1. NaBiTi2O6 [P4mm]: PBE (remark: doubtful: it relaxed to a cell whose proportions differ from the given one's by over 8%) mean atomic volume 13.3 Å³ per atom
2. BaInP2Rb [P-4m2]: PBEsol (remark: doubtful) density of states within about 0.2 eV of the Fermi energy 0.129 states/eV per atom
3. HfTi2IrSi4 [Pm], +3% biaxial strain in the (001) plane, other dimensions held: MACE-MPA-0 (machine-learned potential) strain energy 24.11 meV/atom, mean biaxial stress (tension positive) 7.935 GPa
4. SSeSn, isolated sheet: PBE+D3 electron effective mass 0.34 m0